Formula	Symmetry	Theory	Result
monoclinic ZrSeS₂	P2₁/m	diffusion Monte Carlo on cohesion (with LDA's fixed nodes, against r2SCAN+rVV10)	DMC correction to the cohesive energy -0.07 eV atom⁻¹
orthorhombic ordered Sn₀.₅Ge₀.₅P₂	Pbam	r²SCAN	atomic volume 24.4 A^3/atom
triclinic LiAl(CO₃)₂·10H₂O	P-1	HSE	calculated band gap 6.94 eV
TiMn3RuP4	C2/m	r2SCAN+rVV10	atomic volume 13.8 A^3/atom